{"formula": "amorphous phase of In-Ga-Zn-O with 1:1:4 cation stoichiometry", "case": "H atom (of a hydroxyl; nearest O at 1.002 and 1.60 Å; its O has Zn at 1.98 Å (which has 3 O), Zn at 2.01 Å (4 O), Zn at 2.15 Å (5 O)) at interstitial H (charge -1; as a hydroxyl; nearest metals Zn at 2.3 Å, Zn at 2.7 Å, Zn at 2.7 Å, Ga at 2.8 Å and In at 2.8 Å)", "xc": "DFT-r2SCAN", "remark": "such values missed their lab check, which had only other elements; a learned potential made the glass; metals trap two of the electrons, and in HSE06 such forms are almost never as stable as charge +1; includes a lasting rearrangement of the glass", "²H C_Q [MHz]": 0.187, "quadrupolar asymmetry": 0.03}
{"formula": "a-InGaO (In:Ga = 1:1)", "case": "H atom (of a hydroxyl; nearest O at 0.995 and 1.54 Å; its O has In at 2.11 Å (which has 5 O), In at 2.18 Å (5 O), In at 2.27 Å (6 O)) at interstitial H (charge -1; as a hydroxyl; nearest metals Ga at 2.3 Å, Ga at 2.6 Å, In at 2.6 Å, Ga at 2.7 Å and In at 2.7 Å)", "xc": "DFT-r2SCAN", "remark": "such values missed their lab check, which had only other elements; a learned potential made the glass; metals trap two of the electrons, and in HSE06 such forms are almost never as stable as charge +1; includes a lasting rearrangement of the glass", "²H C_Q [MHz]": 0.193, "quadrupolar asymmetry": 0.06}
{"formula": "amorphous In-Zn oxide (In:Zn = 1:5)", "case": "H atom (neighbours Zn at 1.65 Å (which has 3 O), In at 1.83 Å (4 O); nearest O at 2.35 and 2.53 Å) at an O vacancy holding two H (charge 0; as two H on metals; the missing O was bonded to 2 In and 2 Zn; nearest metals Zn at 2.1 Å, Zn at 2.1 Å, In at 2.2 Å, In at 2.8 Å and Zn at 3.2 Å)", "xc": "DFT-r2SCAN", "remark": "such values missed their lab check, which had only other elements; a learned potential made the glass", "²H C_Q [MHz]": 0.070, "quadrupolar asymmetry": 0.39}
{"formula": "amorphous InGaZnO4 of low density (4.75 g/cm³)", "case": "H atom (neighbours In at 1.74 Å (which has 4 O); nearest O at 2.63 and 3.11 Å; H at 1.71 Å) at two interstitial H from a split H2 (charge 0; as one H on metal and a hydroxyl; the metals nearest to either H are In at 1.7 Å, Zn at 2.4 Å, Zn at 2.4 Å, In at 2.8 Å and Zn at 3.4 Å)", "xc": "LAK on r²SCAN geometries", "remark": "such values missed their lab check, which had only other elements; a learned potential made the glass; the structure isn't a minimum in HSE06", "²H C_Q [MHz]": 0.061, "quadrupolar asymmetry": 0.14}
{"formula": "amorphous In-Ga-Zn oxide (In:Ga:Zn = 4:1:1)", "case": "H atom (neighbours In at 1.78 Å (which has 5 O); nearest O at 2.56 and 2.62 Å; H at 1.62 Å) at two interstitial H from a split H2 (charge 0; as one H on metal and a hydroxyl; the metals nearest to either H are In at 1.8 Å, In at 2.6 Å, In at 2.6 Å, In at 2.6 Å and In at 2.7 Å)", "xc": "HSE06 on r²SCAN geometries", "remark": "such values missed their lab check, which had only other elements; a learned potential made the glass", "²H C_Q [MHz]": 0.050, "quadrupolar asymmetry": 0.20}
{"formula": "amorphous phase of In-Ga-Zn-O with 2:1:1 cation stoichiometry", "case": "H atom (of a hydroxyl; nearest O at 0.981 and 2.00 Å; its O has Ga at 1.88 Å (which has 4 O), Ga at 1.92 Å (5 O)) at interstitial H (charge +1; as a hydroxyl; nearest metals Ga at 2.4 Å, Ga at 2.6 Å, Ga at 2.8 Å, In at 3.1 Å and Zn at 3.1 Å)", "xc": "DFT-r2SCAN", "remark": "such values missed their lab check, which had only other elements; a learned potential made the glass", "²H C_Q [MHz]": 0.246, "quadrupolar asymmetry": 0.09}
{"formula": "amorphous phase of In-Ga-Zn-O with 5:1:6 cation stoichiometry", "case": "H atom (of a hydroxyl; nearest O at 0.971 and 2.13 Å; its O has Zn at 2.06 Å (which has 4 O), Zn at 2.31 Å (5 O), In at 2.42 Å (6 O)) at an O vacancy holding two H (charge +2; as one H on metal and a hydroxyl; the missing O was bonded to 4 Zn; nearest metals Zn at 1.9 Å, Zn at 1.9 Å, Zn at 2.0 Å, Zn at 2.0 Å and Ga at 3.6 Å)", "xc": "HSE06 on r²SCAN geometries", "remark": "such values missed their lab check, which had only other elements; a learned potential made the glass", "²H C_Q [MHz]": 0.285, "quadrupolar asymmetry": 0.02}
{"formula": "amorphous phase of In-Ga-Zn-O with 1:2:1 cation stoichiometry", "case": "H atom (neighbours In at 1.75 Å (which has 4 O), In at 2.29 Å (5 O); nearest O at 2.56 and 2.57 Å) at an O vacancy holding one H (charge -1; as H on metal; the missing O was bonded to 2 In and 1 Ga; nearest metals Zn at 1.6 Å, Ga at 1.7 Å, In at 2.3 Å, In at 2.5 Å and In at 3.7 Å)", "xc": "HSE06 on r²SCAN geometries", "remark": "such values missed their lab check, which had only other elements; a learned potential made the glass; metals trap two of the electrons, and in HSE06 such forms are almost never as stable as charge +1", "²H C_Q [MHz]": 0.054, "quadrupolar asymmetry": 0.28}
{"formula": "amorphous In-Ga-Zn oxide (In:Ga:Zn = 10:1:1)", "case": "H atom (of a hydroxyl; nearest O at 1.017 and 1.53 Å; its O has In at 2.08 Å (which has 3 O), In at 2.21 Å (6 O), In at 2.43 Å (5 O)) at interstitial H (charge -1; as a hydroxyl; nearest metals In at 2.6 Å, In at 2.6 Å, In at 2.7 Å, In at 2.8 Å and In at 3.1 Å)", "xc": "DFT-r2SCAN", "remark": "such values missed their lab check, which had only other elements; a learned potential made the glass; it may ionize in a larger cell; metals trap two of the electrons, and in HSE06 such forms are almost never as stable as charge +1", "²H C_Q [MHz]": 0.155, "quadrupolar asymmetry": 0.07}
{"formula": "amorphous Ga-Zn oxide (Ga:Zn = 1:5)", "case": "H atom (neighbours Ga at 1.64 Å (which has 3 O), Zn at 1.72 Å (3 O); nearest O at 2.56 and 2.75 Å) at an O vacancy holding one H (charge +1; as H on metal; the missing O was bonded to 1 Ga and 3 Zn; nearest metals Ga at 1.7 Å, Zn at 2.0 Å, Zn at 2.3 Å, Zn at 2.4 Å and Zn at 3.4 Å)", "xc": "HSE06 on r²SCAN geometries", "remark": "such values missed their lab check, which had only other elements; a learned potential made the glass", "²H C_Q [MHz]": 0.067, "quadrupolar asymmetry": 0.45}
{"formula": "a-InGaO (In:Ga = 1:5)", "case": "H atom (neighbours Ga at 1.65 Å (which has 4 O), In at 2.01 Å (5 O); nearest O at 2.65 and 2.75 Å) at an O vacancy holding one H (charge +1; as H on metal; the missing O was bonded to 1 In and 2 Ga; nearest metals Ga at 2.0 Å, In at 2.1 Å, Ga at 3.0 Å, Ga at 3.1 Å and Ga at 3.6 Å)", "xc": "DFT-r2SCAN", "remark": "such values missed their lab check, which had only other elements; a learned potential made the glass", "²H C_Q [MHz]": 0.057, "quadrupolar asymmetry": 0.46}
{"formula": "a-InGaO (In:Ga = 3:1)", "case": "H atom (of a hydroxyl; nearest O at 0.979 and 1.89 Å; its O has Ga at 2.00 Å (which has 6 O), In at 2.14 Å (6 O)) at interstitial H (charge +1; as a hydroxyl; nearest metals Ga at 2.5 Å, In at 2.5 Å, Ga at 2.7 Å, In at 2.7 Å and Ga at 3.0 Å)", "xc": "DFT-r2SCAN", "remark": "such values missed their lab check, which had only other elements; a learned potential made the glass; includes a lasting rearrangement of the glass", "²H C_Q [MHz]": 0.249, "quadrupolar asymmetry": 0.10}
{"formula": "amorphous phase of In-Ga-Zn-O with 2:3:1 cation stoichiometry", "case": "H atom (of a hydroxyl; nearest O at 0.975 and 1.94 Å; its O has Ga at 1.88 Å (which has 4 O), In at 2.15 Å (6 O)) at interstitial H (charge +1; as a hydroxyl; nearest metals Ga at 2.4 Å, Ga at 2.6 Å, In at 2.7 Å, Ga at 2.8 Å and Ga at 3.0 Å)", "xc": "DFT-r2SCAN", "remark": "such values missed their lab check, which had only other elements; a learned potential made the glass", "²H C_Q [MHz]": 0.259, "quadrupolar asymmetry": 0.08}
{"formula": "amorphous Ga-Zn oxide (Ga:Zn = 5:1)", "case": "H atom (neighbours Zn at 1.68 Å (which has 4 O), Ga at 1.73 Å (5 O); nearest O at 2.53 and 2.54 Å) at interstitial H (charge -1; as H on metal; nearest metals Zn at 1.7 Å, Ga at 1.7 Å, Zn at 2.8 Å, Ga at 3.1 Å and Ga at 3.1 Å)", "xc": "HSE06 on r²SCAN geometries", "remark": "such values missed their lab check, which had only other elements; a learned potential made the glass; usually not the lowest form at this charge; the sign means little, as η is near 1", "²H C_Q [MHz]": 0.047, "quadrupolar asymmetry": 0.91}
{"formula": "amorphous phase of In-Ga-Zn-O with 2:1:3 cation stoichiometry", "case": "H atom (neighbours In at 1.76 Å (which has 4 O), Zn at 1.99 Å (4 O); nearest O at 2.48 and 2.52 Å; H at 2.17 Å) at an O vacancy holding two H (charge 0; as two H on metals; the missing O was bonded to 3 In and 1 Zn; nearest metals In at 2.0 Å, Zn at 2.3 Å, In at 2.5 Å, In at 2.5 Å and Zn at 2.6 Å)", "xc": "LAK on r²SCAN geometries", "remark": "such values missed their lab check, which had only other elements; a learned potential made the glass", "²H C_Q [MHz]": 0.064, "quadrupolar asymmetry": 0.06}
{"formula": "amorphous phase of In-Ga-Zn-O with 1:4:1 cation stoichiometry", "case": "H atom (of a hydroxyl; nearest O at 0.981 and 1.97 Å; its O has Ga at 1.93 Å (which has 4 O), Zn at 1.95 Å (4 O)) at an O vacancy holding two H (charge +2; as one H on metal and a hydroxyl; the missing O was bonded to 2 Ga and 1 Zn; nearest metals Ga at 1.9 Å, Ga at 2.2 Å, Zn at 2.6 Å, Ga at 3.0 Å and Ga at 3.6 Å)", "xc": "LAK on r²SCAN geometries", "remark": "such values missed their lab check, which had only other elements; a learned potential made the glass", "²H C_Q [MHz]": 0.247, "quadrupolar asymmetry": 0.06}